First-principles data

LaAu3Ga3 (Pmmn) by r2SCAN => N(E_F) including spin-orbit coupling 0.30 per eV per atom